crystal  symmetry  system  observed  functional  total magnetic moment per atom [μB/atom]
cubic Pd3Fe  Pm-3m  lattice fixed to that of Co3Fe  unstrained Pd3Fe (Cu3Au type, Pm-3m): saturation moment per atom = 1.1 μB (atomically ordered, low temperature)  PBE  0.98
VS2  -  sheet, +1.5% uniaxial strain along a shortest lattice vector, other dimensions held  -  PBE  0.31
trigonal Zr2CrCN2  P-3m1  -  -  PBE  0.39
monoclinic MnCu5  P2/m  -  -  r2SCAN+rVV10  0.68
monoclinic Ca2Ti2MnO8  C2/m  under biaxial strain of -1% in the (001) plane  -  r2SCAN  0.23
Y4Co2NiAl16  P4/mmm  -  -  PBE  0.00
rhombohedral V2Mo11Co13  R-3m  -  -  PBE  0.09
orthorhombic Sr2InVO5  Ima2  -  -  r2SCAN  0.22